* orthorhombic Ca₂Au₃Al₄Si₂ (No. 65): DFT (r2SCAN) Ca 3d contribution to N(EF) in states per eV per Ca atom 0.35, Au 5d contribution to N(EF) in states per eV per Au atom 0.069, Al 3p contribution to N(EF) in states per eV per Al atom 0.34, Si 3p contribution to N(EF) in states per eV per Si atom 0.31
* hexagonal Zr₃NiPdAuZn₃ (No. 174): DFT (r2SCAN) Zr 4d contribution to N(EF) in states per eV per Zr atom 1.11, Ni 3d contribution to N(EF) in states per eV per Ni atom 0.48, Pd 4d contribution to N(EF) in states per eV per Pd atom 0.13, Au 5d contribution to N(EF) in states per eV per Au atom 0.077, Zn 3d contribution to N(EF) in states per eV per Zn atom 0.010
* orthorhombic NbRhPt (No. 63): DFT (r2SCAN) Nb 4d contribution to N(EF) in states per eV per Nb atom 0.99, Rh 4d contribution to N(EF) in states per eV per Rh atom 0.53, Pt 5d contribution to N(EF) in states per eV per Pt atom 0.41
* orthorhombic Ag₂SbTeSe₂ (No. 36): r2SCAN+rVV10 Ag 4d contribution to N(EF) in states per eV per Ag atom 0.15, Sb 5s contribution to N(EF) in states per eV per Sb atom 0.26, Sb 5p contribution to N(EF) in states per eV per Sb atom 0.13, Te 5s contribution to N(EF) in states per eV per Te atom 0.006, Te 5p contribution to N(EF) in states per eV per Te atom 0.91, Se 4p contribution to N(EF) in states per eV per Se atom 0.50